DFT results

We ran DFT-r2SCAN on Ti2FeS4 [Fd-3m] and found that its magnetic moment per atom is 0.12 μ_B/atom.

When PbCuF6 [R-3] is calculated with DFT-HSE06, the magnetic moment per atom is 0.12 μ_B/atom.

When CuS2C2O6F6 [P-1] is calculated with mBEEF, the magnetic moment per atom is 0.06 μ_B/atom.

We ran DFT-HSE06 on ReMoTiS6 [P3m1] and found that its magnetic moment per atom is 0.02 μ_B/atom.

We ran AM05 on FePt4Ni2Pd [Pm] (on the lattice of FeCo4Ni2Pd) and found that its magnetic moment per atom is 0.57 μ_B/atom.

We ran DFT-r2SCAN on ScNiO3 [Pnma] (spins alternating (010) planes) and found that its magnetic moment per atom is 0.00 μ_B/atom.

When Au6MnHf [C2/m] is calculated with r2SCAN+rVV10, the magnetic moment per atom is 0.57 μ_B/atom.

We ran AM05 on AlCo4Ti5 [P4/mmm] (remark: doubtful) and found that its magnetic moment per atom is 0.18 μ_B/atom.

When InV2Hf [P4/mmm] (on the lattice of HfZr2In) is calculated with AM05, the magnetic moment per atom is 0.78 μ_B/atom.

We ran DFT-r2SCAN on Au2MnLi [Fm-3m] and found that its magnetic moment per atom is 1.12 μ_B/atom.

We ran OFR2 on Al2CuO4 spinel (at 9 GPa) and found that its magnetic moment per atom is 0.14 μ_B/atom.

We ran r2SCAN+D3(BJ)+SOC on 1T-VSe2 [P-3m1] (at 0.5 GPa) and found that its magnetic moment per atom is 0.36 μ_B/atom.

When Rh5Ir5Mn2 [Pmmm] (+1.5% shear strain between [010] and [100]) is calculated with DFT-PBEsol, the magnetic moment per atom is 0.31 μ_B/atom.

We ran AM05 on VMg2O3 [C2/m] and found that its magnetic moment per atom is 0.00 μ_B/atom.

When Al3Ir2Mn [P4/mmm] (-2.4% biaxial strain in the (110) plane) is calculated with DFT-PBEsol, the magnetic moment per atom is 0.25 μ_B/atom.

When AlRh3Gd2 [R-3m] is calculated with DFT-PBEsol, the magnetic moment per atom is 2.35 μ_B/atom.

When Pd4FeMn3 [P2/m] (-0.5% biaxial strain in the (001) plane) is calculated with vdW-DF2, the magnetic moment per atom is 1.94 μ_B/atom.

We ran SCAN+rVV10 on CuCd4O5 [I4/m] and found that its magnetic moment per atom is 0.10 μ_B/atom.

When MnTeS2 [R-3m] (-1% biaxial strain in the (0001) plane) is calculated with DFT-HSE06, the magnetic moment per atom is 0.99 μ_B/atom.

When Cu3O2 [R-3m] is calculated with DFT (LDA), the magnetic moment per atom is 0.00 μ_B/atom.

When Mn3W4 [R-3m] is calculated with DFT-PBEsol, the magnetic moment per atom is 0.53 μ_B/atom.

When Cu3Pd2Co2 [Imm2] (+2% uniaxial strain along [100]) is calculated with DFT-PBEsol, the magnetic moment per atom is 0.58 μ_B/atom.

We ran TPSS on NiPdFeMn [Pmmm] (at 3 GPa) and found that its magnetic moment per atom is 0.00 μ_B/atom.

When PtPd3Ni4 [I4/mmm] (+3% biaxial strain in the (001) plane, other dimensions held) is calculated with TM, the magnetic moment per atom is 0.57 μ_B/atom.

We ran TM on Y2Mn3CoSi4 [P-4m2] and found that its magnetic moment per atom is 0.66 μ_B/atom.

When Ni3Mn2CoFe6 [P4mm] is calculated with MGGAC, the magnetic moment per atom is 2.21 μ_B/atom.

When AlCoFe2C [P4/mmm] (at 1.5 GPa) is calculated with OFR2, the magnetic moment per atom is 0.40 μ_B/atom.

We ran DFT-r2SCAN on Ni5Fe3 [R-3m] (at 2.5 GPa) and found that its magnetic moment per atom is 1.50 μ_B/atom.

When Na2ScTiO4 [P2/m] (on the lattice of Na2ScCrO4) is calculated with DFT-PBEsol, the magnetic moment per atom is 0.11 μ_B/atom.

We ran v2-sregTM on TaMn2In [P4/mmm] and found that its magnetic moment per atom is 0.48 μ_B/atom.

We ran LDA (VWN) on Pd7V3 [C2/m] (spins ferromagnetic) and found that its magnetic moment per atom is 0.34 μ_B/atom.

When FeNb3Y2Ge4 [C222] (on the lattice of Y2TaNb3Ge4) is calculated with DFT-PBEsol, the magnetic moment per atom is 0.24 μ_B/atom.